Compound & Case & Theory & Remark & Minimum Ru–H bond length [Å] & Longest Ru-H bond distance [Å] & Minimum Ru–Ru bond length [Å] & d_max(Ru–Ru) [Å] & Surface–adsorbate Ru–O bond length [Å] \\
\hline
Ru(0001), with a full layer of H in fcc hollows & surface Ru atom (bonded to 3 H and 9 Ru, and to O of the adsorbate; 0.1 Å above the adsorbate-free surface's top heavy atom; one of 2 alike) beside intact adsorbed RuO4, coverage 0.99 per nm² & r2SCAN+rVV10 & at best metastable, as a reacted form is lower & 1.80 & 2.01 & 2.66 & 2.78 & 2.18 \\